First-principles data

Task: estimate the r²SCAN+rVV10//rev-vdW-DF2 result for the reaction Ti(cyclo[CCHCHCHCH])(CH3)2(Cp)* → Ti(CH3)2(Cp)* + cyclo[CCHCHCHCH]* on Si-terminated C54-TiSi2(111) (remark: the same calculation in rev-vdW-DF2 missed its lab check; the path may rise further; only an estimate, as no saddle converged).
Answer: energy barrier for the surface reaction from the adsorbed initial state 0.97 eV

Q: What does r²SCAN + Kubo-Greenwood on PBEsol geometries give for randomly placed Si atoms on V sites in VSi2 (P6222) (12.2 per 100 lattice sites, or 37% of the V sites, atoms at rest, averaged over directions) (remark: not checked against measurements; the host has few or slow carriers, so it may be off severalfold; the lattice partly rebuilt itself on relaxing; not fully relaxed)?
A: The residual resistivity ρ0 is 185 μΩ cm and the ratio of residual resistivity ρ0 to defect content is 15 μΩ cm per % of sites.

Q: What does LC-ωPBE-D3(BJ)/SMD//B3LYP-D4 give for the reaction of [BF2(OH)-OH]⁻ with HF in water that breaks the B-O bond of the anion (1 M etchant, +3 explicit H2O, dissociative route) (remark: this method missed its lab check; rough, as its top isn't a saddle)?
A: The effective activation Gibbs energy at 25 °C (maximum rise above the lowest preceding minimum, reactants included) is 69.3 kJ/mol and the log10 of the pseudo-first-order Eyring rate constant per bond in s⁻¹ at 25 °C and 1 mol/L etchant is 0.6.

Task: estimate the ωB97M-V//ωB97X-D3(BJ) result for the gas-phase dissociation MoH2F2 → MoHF2 + H (remark: not checked against measurements; a ground state's spin is unsure).
Answer: ΔE_diss(0 K) 2.58 eV

Q: What does r²SCAN+rVV10 give for the band of the rock of NH2 bonded to Si (4 modes per cell) on (NH2 + H)/Si(100)-(2×1) with one pair on every dimer and all pairs oriented alike along the row (1.2 nm² supercell) (remark: not checked against measurements; this method's intensities are noisy on Si and Ge, and weak ones by twofold or more)?
A: The IIR per cell (E ⊥ surface) is 0.0 km/mol.

Q: What does TASK on r²SCAN geometries give for bulk SiGe (F-43m) in which 1.56% of the germanium sites are occupied by aluminum (impurity density 3.7×10²⁰ cm⁻³) (ordered alloy, neutral dopants in a periodic supercell, undoped r2SCAN lattice parameters, without SOC) (remark: not checked against measurements)?
A: The E_VBM − EF is 0.208 eV and the depth of EF below the CB edge is 1.272 eV.

Q: What does r²SCAN+rVV10 give for an N atom (in FN; bonded to F, and to O of the surface) of reacted NF3 (split into FN (on O) and 2 × F (on Hf)) on hydroxylated monoclinic HfO2 (-111) facet with 2.3 terminal OH and 2.3 μ-OH groups per nm² (at a coverage of 0.76/nm²) (remark: other products may be lower)?
A: The d_N-F is 1.47 Å, the length of the N-O bond to the substrate is 1.15 Å and the height relative to the topmost heavy atom of the surface before adsorption is 1.3 Å.

Task: estimate the CCSD(T)//ωB97X-D3(BJ) result for gaseous TeF (name: tellurium monofluoride) (remark: not checked against measurements).
Answer: VIE 9.16 eV, adiabatic ionisation energy 9.12 eV, electron affinity at the fixed neutral geometry 2.01 eV and anion vertical detachment energy 2.18 eV

Task: estimate the rev-vdW-DF2 result for CH3C(C)CH adsorbed on Ru(0001) precovered with 3.9 N per nm² (1.02 nm² cell) (remark: this method missed its lab check on clean surfaces; the layer rearranges into a higher form than its reference, and a lower one may exist; the search may have missed a lower arrangement of the layer).
Answer: formation energy w.r.t. CH4(g) + H2(g) 3.55 eV and adsorption energy relative to that on the clean surface (positive = destabilized) 0.65 eV

Task: estimate the r²SCAN-D4//ωB97X-D3(BJ) result for the gas-phase dissociation BMe2I → BMe2 + I (remark: not checked against measurements).
Answer: ΔE_diss(0 K) 3.59 eV

Task: estimate the r²SCAN ΔSCF on r²SCAN+rVV10 geometries result for a surface O atom (bonded to Zn, and to Mo of the adsorbate; 0.2 Å below the adsorbate-free surface's top heavy atom) beside intact adsorbed MoF6 on OH-terminated amorphous InGaZnO4 (6.9 OH nm⁻²) (at a coverage of 0.86/nm²) (remark: its lab check passed, but had no case like this; one small patch, and a learned potential made the glass; the surface is metastable, as it has a lower form; at best metastable, as a reacted form is lower; a bond of the surface opens).
Answer: initial-state contribution to the O 1s core-level shift relative to the substrate peak 1.67 eV

Task: estimate the transition-state theory on rev-vdW-DF2//r²SCAN+rVV10 result for the reaction N-H* + MoO2Cl2 → N-MoO2Cl* + HCl at a full inhibitor layer of HCOOH (bound by HCOOH + NH2* → CHO2* + NH3; 4.3 per nm²), less one molecule per cell, on a-Si3N4 with 4.3 NH2/nm² and 4.3 NH/nm² (1.16 nm² periodic slab, gas held at 10 Pa) (remark: not checked against measurements; its edge-sharing tetrahedra may be unusually reactive; one patch of a glass that a learned potential made; the slab has a lower form; with estimated vibrations).
Answer: Arrhenius activation energy Ea with the adsorbed state as initial state, T = 400 °C 1.13 eV, log10 of the rate constant from the adsorbed state in s⁻¹ at 400 °C 4.7, log10 of the rate constant of the reverse reaction in s⁻¹ at 400 °C 7.3, EA (Arrhenius) for volatile product desorption at 400 °C 0.38 eV, log10[k_des(product) (s⁻¹)] at 400 °C 11.8 and log10 of the reactive sticking coefficient at 400 °C -5.5

Q: What does r2SCAN meta-GGA give for an H atom (neighbours In at 1.87 Å (which has 5 O), In at 2.19 Å (5 O); nearest O at 2.41 and 2.63 Å) at interstitial H (charge -1; as H on metal; nearest metals In at 1.9 Å, In at 2.2 Å, In at 2.6 Å, In at 3.2 Å and In at 3.3 Å) in amorphous multicomponent oxide with In, Ga and Zn cations in a mole ratio of 10:1:1 (remark: such values missed their lab check, which had only other elements; a learned potential made the glass; usually not the lowest form at this charge)?
A: The ²H quadrupolar coupling constant (C_Q) is 0.033 MHz and the asymmetry parameter of the nuclear quadrupole interaction is 0.31.

Task: estimate the r²SCAN+rVV10//rev-vdW-DF2 result for the loss of one H atom from adsorbed CH3CH2C to the Mo(321) surface, leaving CH3CHC* and H* (remark: not checked against measurements).
Answer: ΔrE for separately adsorbed species -0.68 eV

Q: What does rev-vdW-DF2 give for N2 adsorbed on the Al/Sc termination of Al3Sc(111) (remark: this method missed its lab check on binding energies)?
A: The adsorption free energy in the harmonic approximation at 200 °C and 10 Pa is 0.33 eV, the adsorption free energy in the harmonic approximation at 300 °C and 10 Pa is 0.59 eV and the adsorption free energy in the harmonic approximation at 400 °C and 10 Pa is 0.84 eV.

Q: What does optB88-vdW//rev-vdW-DF2 give for Al(CH3)(ad) + H(ad) → Al(ad) + CH4(ad) on Al/Ni-terminated NiAl(110) (remark: the same calculation in rev-vdW-DF2 missed its lab check)?
A: The activation energy Ea (reference: reactants adsorbed separately) is 1.87 eV.

Task: estimate the r²SCAN+rVV10 result for MoCl5 on the bare copper (111) surface (intact molecule, surface coverage 1.14 nm^-2).
Answer: substrate deformation energy E_def,sub 0.14 eV, molecular deformation energy on adsorption 1.85 eV, adsorbate-surface interaction energy E_int at the adsorbed geometry -5.81 eV, non-local van der Waals contribution to the adsorption energy -0.80 eV, change in vibrational zero-point energy (ZPE) due to adsorption 0.00 eV and maximum adsorbate vibrational wavenumber (harmonic approximation) 373 cm^-1

Task: estimate the GGA-PBEsol result for antipolar o-ZrO2 (Pbca) with 6.25% Sc cation substitution compensated by 1.56% vacancies on the O sublattice (-1% biaxial strain relative to the polar phase's (001) plane, lowest-energy orientation for this phase, one Zr30Sc2O63 SQS cell) (remark: not checked against measurements).
Answer: theoretical band-gap energy (counting any defect levels) 3.45 eV

Q: What does HSE06 on r²SCAN geometries give for an O atom (bonded to 1 In and 3 Zn; 3.47 Å from the defect) at an O vacancy holding one H (charge +1; as H on metal; the missing O was bonded to 1 In and 3 Zn; nearest metals Zn at 1.9 Å, Zn at 1.9 Å, Zn at 2.5 Å, In at 2.7 Å and In at 3.3 Å) in amorphous In-Zn-O with In:Zn = 1:3 (remark: such values missed their lab check; a learned potential made the glass; the structure isn't a minimum in HSE06)?
A: The C_Q(¹⁷O) is -1.94 MHz.

Task: estimate the r²SCAN+rVV10 result for the band of the torsion of OH bonded to Si (mixed with the bend of OH bonded to Si; the higher in wavenumber of 2 such; one mode per cell) at the reacting site after the step O-SiHCl2* + H2O → O-SiHCl(OH)* + HCl (earlier: SiHCl3 binds at O-H and loses Cl as HCl) on a-SiO2 (4.1 OH/nm²) (1.5 nm² supercell) (remark: not checked against measurements; one small patch, and a learned potential made the glass; the product may have lower forms).
Answer: IIR per cell (E ⊥ surface) 36 km/mol

Task: estimate the r2SCAN meta-GGA result for NiSi (Pnma) (MnP-type structure, axes b < a < c, in biaxial tension in (100), equal strains in the plane, free along its normal).
Answer: strain along the plane normal under 0.8% biaxial strain -0.7 %, strain along the plane normal under 2% biaxial strain -1.8 %, strain along the plane normal under 4% biaxial strain -3.3 %, strain along the plane normal under 5% biaxial strain -4.0 %, strain along the plane normal under 6% biaxial strain -4.8 % and strain along the plane normal under 6.7% biaxial strain -5.5 %

Q: What does GGA-PBEsol give for Ag on In's site in bixbyite In2O3 (Ia-3) (C2-symmetric In site, neutral)?
A: The Ag–O distance to the 2 nearest O neighbors is 2.00 Å, the Ag–O stretching force constant for the 2 nearest O neighbors is 11.1 eV/Å², the Ag–O distance (3rd to 4th nearest O atoms) is 2.12 Å, the Ag–O stretching force constant for the 3rd to 4th nearest O atoms is 4.9 eV/Å², the Ag–O distance (5th to 6th nearest O atoms) is 2.51 Å and the Ag–O stretching force constant for the 5th to 6th nearest O atoms is 0.6 eV/Å².

Q: What does r²SCAN+rVV10 give for a gain peak (mostly the antisymmetric C-H stretch of CH3 bonded to C; the lower in wavenumber of 2 such) in the infrared difference spectrum (after less before, reacting groups only, field normal to the surface, 20 cm-1 line width) of the step O-H* + Hf(MeCp)2Me(OMe) → O-Hf(MeCp)2(OMe)* + CH4 on hydroxylated α-Al2O3(0001) (15.3 bridging OH/nm²) (1.4 nm² supercell) (remark: not checked against measurements; the product may have lower forms)?
A: The infrared intensity per cell of a single line as high as the gain peak is 14 km/mol.

Task: estimate the a collision-limit estimate on r²SCAN-D4//PBE0-D3(BJ) result for the gas-phase reaction Ta(NEt)(NEtMe)3 → Ta(NEt)(NEtMe)2 + NEtMe (remark: not checked against measurements).
Answer: log10 of an upper bound on the high-pressure rate constant in s⁻¹ at 200 °C -17.9, log10 of an upper bound on the high-pressure rate constant in s⁻¹ at 300 °C -11.2 and log10 of an upper bound on the high-pressure rate constant in s⁻¹ at 400 °C -6.4